First-principles data

r²SCAN+rVV10 run on otherwise H-terminated 4H-SiC(11-20), reaction SiH3Cl(g) → SiH3* + Cl* (dissociative adsorption; SiH3 goes to the C atom and Cl to the Si atom) at two bonded surface atoms (bare Si and bare C), 1.07 nm² supercell finished: new Si-C bond length in the product = 1.93 angstrom, new Cl-Si bond length in the product = 2.11 angstrom
r²SCAN+rVV10 run on Si(100)-(2×1) slab fully H-capped at the dimers, one H per dimer atom, etch step (*Si)2(*SiH)SiH + CF2(g) → (*Si)2SiH-CF2-*SiH (CF2 inserting into the Si-Si dimer bond), 1.18 nm² supercell finished: length of the new Si-C bond in the product (shorter of two) = 1.94 Å, length of the new Si-C bond in the product (longer of two) = 1.94 Å